Computed values

a thermal average over PBEsol's bands (fitted to HSE06's) run on antifluorite sodium oxide, carriers: electrons finished: electrons' conductivity mass on HSE06's bands = 0.390 mₑ
r²SCAN+rVV10 run on Ba4CdPb6 (space group P-6m2, #187) finished: formation energy = -0.60 eV per atom